Computed values

* PrNdF6 (C2, monoclinic): r2SCAN meta-GGA volumetric mass density 6.37 g/cm³, energy relative to the most stable decomposition products 1 meV per atom
* inverse perovskite Ba3GeO (Pnma, orthorhombic): r2SCAN meta-GGA volumetric mass density 5.35 g/cm³, energy relative to the most stable decomposition products -29 meV per atom, cohesion energy 4.08 eV atom⁻¹
* PbAs2O6 (P-31m, trigonal): r2SCAN meta-GGA volumetric mass density 6.57 g/cm³, energy relative to the most stable decomposition products -67 meV per atom, cohesion energy 4.24 eV atom⁻¹; vs measured: density = 6.42 g/cm³ (288 K)
* Zr4C3O2 (R-3m): r2SCAN meta-GGA volumetric mass density 6.37 g/cm³, energy relative to the most stable decomposition products 100 meV per atom, cohesion energy 7.50 eV atom⁻¹, density of states at the Fermi level 0.09 per eV per atom
* Sc4SeS4 (C2/m, monoclinic): r2SCAN meta-GGA volumetric mass density 3.52 g/cm³, energy relative to the most stable decomposition products 43 meV per atom, cohesion energy 5.51 eV atom⁻¹, density of states at the Fermi level 0.44 per eV per atom
* Fe3Ge (Fm-3m, cubic): r2SCAN meta-GGA volumetric mass density 8.40 g/cm³, energy relative to the most stable decomposition products 65 meV per atom, cohesion energy 4.48 eV atom⁻¹, density of states at the Fermi level 0.70 per eV per atom
* KLiCu2Si4O12 (C2/m, monoclinic): r2SCAN+U volumetric mass density 3.36 g/cm³, energy relative to the most stable decomposition products 39 meV per atom
* ThPtSi (F-43m, cubic), NSP calculation: r2SCAN meta-GGA volumetric mass density 10.62 g/cm³, cohesion energy 6.41 eV atom⁻¹
* Pt7Zn (Fm-3m, cubic): r2SCAN meta-GGA volumetric mass density 19.75 g/cm³, energy relative to the most stable decomposition products -10 meV per atom, cohesion energy 5.36 eV atom⁻¹, density of states at the Fermi level 1.16 per eV per atom
* Mg21V2O24 (P2/m, monoclinic): r2SCAN+U volumetric mass density 3.72 g/cm³, energy relative to the most stable decomposition products 23 meV per atom
* Ga3F8 (Immm, orthorhombic): r2SCAN meta-GGA volumetric mass density 3.71 g/cm³, energy relative to the most stable decomposition products 37 meV per atom, cohesion energy 4.15 eV atom⁻¹
* ZrNiSi2 (P4/nmm, tetragonal): r2SCAN meta-GGA volumetric mass density 5.64 g/cm³, energy relative to the most stable decomposition products 107 meV per atom, cohesion energy 5.59 eV atom⁻¹, density of states at the Fermi level 0.54 per eV per atom
* LuZrCo2Si2 (P21/m, monoclinic): DFT (PBEsol) volumetric mass density 8.24 g/cm³, energy relative to the most stable decomposition products 11 meV per atom, density of states at the Fermi level 0.49 per eV per atom
* Mg2Ir5ZnB2 (P4/mbm): r2SCAN meta-GGA volumetric mass density 14.15 g/cm³, energy relative to the most stable decomposition products -56 meV per atom, cohesion energy 5.79 eV atom⁻¹, density of states at the Fermi level 0.30 per eV per atom
* Ba7Ta6O21 (C2/m, monoclinic): r2SCAN meta-GGA volumetric mass density 7.43 g/cm³, energy relative to the most stable decomposition products 67 meV per atom, cohesion energy 6.79 eV atom⁻¹, density of states at the Fermi level 0.13 per eV per atom
* LiPdAl2 (Fm-3m, cubic): r2SCAN meta-GGA volumetric mass density 4.99 g/cm³, energy relative to the most stable decomposition products -24 meV per atom, cohesion energy 3.87 eV atom⁻¹, density of states at the Fermi level 0.22 per eV per atom